Formula; Space group; Case; Method; Substitution energy [eV]
CoMnO4; Imma; substitutional Cr on the Mn site, 1-in-4 replacement; PBEsol; -0.31
Al3CuNi3Pt; P4mm; substitutional Rh on the Pt site, 1-in-4 replacement; PET-OMat-S (machine-learned potential); 0.07